First-principles data

hybrid DFT (HSE06) run on PdICl [R-3] finished: calculated minimum vertical gap between the valence and conduction bands = 1.73 eV
hybrid DFT (HSE06) run on Al2LiNa2P3 [C2221] finished: calculated minimum vertical gap between the valence and conduction bands = 1.72 eV